First-principles data

[r2SCAN] monoclinic CoNi4Ir2 [C2/m]: plasma frequency = 4.16 eV, rms Fermi velocity = 3.01 ×10⁵ m/s, resistivity times mean free path = 9.95 ×10⁻¹⁶ Ω m², lowest plasma frequency = 3.64 eV, highest plasma frequency = 4.60 eV, resistivity times mean free path along best axis = 8.48 ×10⁻¹⁶ Ω m²
[r2SCAN+rVV10 shifted to the HSE06 gap] orthorhombic Gd3NpO4Br4 [Amm2]: refractive index at 589 nm (along a) = 2.10, refractive index at 589 nm (along b) = 2.11, refractive index at 589 nm (along c) = 2.01